Task: estimate the r2SCAN+SOC result for the Pd_Ba⁰ defect in BaPd4Bi2 in P42/mnm, no. 136 (28 atoms per supercell).
Answer: density of states within about 0.4 eV of the Fermi energy 0.558 states/eV per atom

Task: estimate the HISS result for the V_In⁰ defect in Mg3Rh2PdIn3 in P-62m, no. 189 (27 atoms per supercell).
Answer: density of states within about 0.4 eV of the Fermi energy 0.340 states/eV per atom

Q: What does PBEsol give for the Hf_Ti defect (14-fold site) in Ti4Ru5Al in P4/mmm, no. 123 (dopant: Hf, 5%)?
A: The density of states within about 0.4 eV of the Fermi energy is 0.296 states/eV per atom.

Q: What does PBEsol give for the Zn_Mg⁰ defect in Ca5MgZn2 in Fmmm, no. 69 (32 atoms per supercell)?
A: The density of states within about 0.4 eV of the Fermi energy is 0.975 states/eV per atom.

Q: What does vdW-DF2 give for LaCu10In in Pmmm?
A: The density of states within about 0.4 eV of the Fermi energy is 0.410 states/eV per atom.

Task: estimate the LDA result for the S_N defect (next to 3 Ti and 3 V) in ZrTiVN3 in P3m1, no. 156 (1-in-12 replacement).
Answer: density of states within about 0.4 eV of the Fermi energy 0.463 states/eV per atom

Q: What does BLYP give for Sr4Cu4Si3Ge5 in Cm, no. 8?
A: The density of states within about 0.4 eV of the Fermi energy is 0.327 states/eV per atom.

Q: What does r2SCAN+SOC give for the In_Mg defect in CaMg2Ir in Cmcm, no. 63 (1-in-16 replacement)?
A: The density of states within about 0.4 eV of the Fermi energy is 0.441 states/eV per atom.

Q: What does r²SCAN give for Rh substituting for Si in Hf2Si in I4/mcm (1 in 8)?
A: The density of states within about 0.4 eV of the Fermi energy is 0.608 states/eV per atom.

Task: estimate the HISS result for a neutral Ba-on-Ca antisite (next to 3 Ba, 6 Ca and 3 Sr) in BaSr2Ca4 in P3m1 (28-atom cell).
Answer: density of states within about 0.4 eV of the Fermi energy 1.012 states/eV per atom

Task: estimate the PBEsol result for the Sr_Ba defect (site 1 of 2) in 6H-BaRuO3 in P63/mmc, no. 194 (1-in-6 replacement).
Answer: density of states within about 0.4 eV of the Fermi energy 0.640 states/eV per atom

Task: estimate the LDA result for CaCu11Si in P-1, no. 2.
Answer: density of states within about 0.4 eV of the Fermi energy 0.314 states/eV per atom

Q: What does LDA give for Cd substituting for Ag in Ti2Pd3Ag in P4mm (1 in 4)?
A: The density of states within about 0.4 eV of the Fermi energy is 0.598 states/eV per atom.

Q: What does AM05 give for Yb2CoNi3Si4 in C222 (remark: 4f moments left out)?
A: The density of states within about 0.4 eV of the Fermi energy is 0.636 states/eV per atom, the spin polarization near the Fermi level is 0.58 % and the largest local magnetic moment (spin contribution) is 0.118 Bohr magnetons.

Q: What does r²SCAN give for the H_i⁰ defect in Cd4FeOSe4 in I-4, no. 82 (30 atoms per supercell) (remark: doubtful)?
A: The density of states within about 0.4 eV of the Fermi energy is 0.192 states/eV per atom.

Q: What does PBEsol give for the C_i⁰ defect in HfZrCSb in P-3m1, no. 164 (32 atoms per supercell)?
A: The density of states within about 0.4 eV of the Fermi energy is 0.424 states/eV per atom.